formula  space group  case  method  remark  result  measured
KCN  No. 160  -  BLYP  -  mean electron mass 0.95 m_e  -
Zr2ZnAl  No. 47  -  MACE-MPA-0 (machine-learned potential)  -  energy of formation -0.35 eV/atom  -
Pb4CaTe5  No. 166  -  SevenNet-l3i5 (machine-learned potential)  -  lowest optical phonon at the zone centre (negative if imaginary) 27.57 cm⁻¹  -
Chevrel-phase Mo3S4  -  at 3 GPa  r2SCAN  -  lattice constant a 9.128 Å; lattice constant c 10.82 Å; density 5.308 g/cm³; mean distance to the nearest neighbour 2.401 Å; shortest distance from S to its first shell of neighbours 2.399 Å; longest distance from S to its first shell of neighbours 2.451 Å  Mo3S4 (R-3) at ambient pressure: density = 5.2 g/cm³ (X-ray density from lattice parameters); Mo3S4 (α, R-3) at ambient pressure: a = 9.2, c = 10.88 Å
Ga2Al2B3N7  No. 160  -  MACE-MPA-0 (machine-learned potential)  -  energy of formation -0.73 eV/atom  -
CaAgTeBr  R-3m  -  r2SCAN  -  mean electron mass 0.29 m_e  -
Sc2PAlO6  No. 146  -  mBEEF  doubtful: it includes the strain energy of another functional's geometry  energy of formation -3.02 eV/atom  -
Ga4AlBP6  No. 156  -  PBEsol  doubtful  mean electronic relative permittivity 10.36; long-wavelength refractive index (mean over directions) 3.218  -
YGa  Cmcm  -  optB88-vdW  -  density of states within about 0.2 eV of the Fermi level 0.855 states/eV per atom; mean Fermi velocity 2.963 10⁵ m/s  -
HfMn2Ni9  P4/mmm  -0.75% uniaxial strain along [100]  HSE06  -  calculated band gap 0.00 eV  -
TiTe2  No. 12  -  rev-vdW-DF2  -  density 6.328 g/cm³; mean distance to the nearest neighbour 2.767 Å; lattice constant a 6.503 Å; lattice constant b 3.757 Å; lattice constant c 6.510 Å; β of the conventional cell 90.03 °  TiTe2 (hexagonal, P-3m1): density = 6.34 g/cm³
Hf4Sb2AsP  P-3m1  -  SevenNet-0 (machine-learned potential)  -  bulk modulus 107 GPa  -